Computed values

[r2SCAN+rVV10] glassy Al₃O₃N, one Kr atom, at one cell's bottleneck, in a ring of 5 Al, 3 N and 2 O atoms, centred 1.85 Å from the nearest atom of the undisturbed glass, closest contact Kr to Al 2.33 Å, at the transition state (remark: a learned potential made the glass; bonds of the glass change; a lower path may be missing): krypton partial charge from Bader analysis = -0.14 e, largest single-atom displacement of the glass network = 1.01 Å, glass-network distortion energy ΔE_dist = 3.11 eV